acetic acid adsorbed on clean Nb(110) (coverage 0.81 per nm², reacted: split into C2H3O (on Nb) and OH (on Nb), 1 C-O bond opened) was studied in r2SCAN+rVV10 (remark: this method missed its lab check; other products may be lower), where its reactive adsorption energy relative to the gas-phase molecule (negative = exothermic) equals -4.52 eV.
Within PBEsol ΔSCF on r2SCAN+rVV10 geometries, a C atom (in C2H4; bonded to 2 H and C, and to Si of the surface) of reacted C2H4 (inserted into a surface Ge-Si bond) on (2×1)-reconstructed Si₀.₅Ge₀.₅(100) with each dimer atom capped by a single Cl (surface concentration Γ = 0.82 nm⁻²) (remark: not checked against measurements; one random arrangement of the alloy; other products may be lower) is found to have a ΔEB(C 1s) relative to C coordinated by 2 H and one C in C₂H₄ gas of -1.27 eV.
Within HSE06, an O vacancy near the HfO₂/In-terminated InP(001) interface (1.2 Å into the amorphous HfO2 from interface 1, the upper cation-terminated (001) face of InP against HfO2, at a site bonded to 2 Hf + 1 In) (remark: one site in one model; this method missed its lab check) is found to have a 115In isotropic hyperfine interaction at the main spin-bearing atom, charge state +1 of 3914.0 MHz.
interfacial diffusion of S at the Rh(111)/α-quartz SiO₂(0001) coincidence interface with O termination (domain-matched at 13:4 surface unit cells, 13.9° twist, SiO₂ carrying strains of -1.5% and -1.5%) was studied in GGA-PBEsol (remark: the same calculation in r2SCAN missed its lab check; an idealized interface), where its excess energy of S on a substitutional site over the most favorable S configuration there equals 0.00 eV, its energy of the S_Rh–v_Rh pair above the most favourable S configuration there equals 0.05 eV and its ΔE_int for S (interstitial or interstitialcy, relative to the most stable S state there) equals 0.85 eV.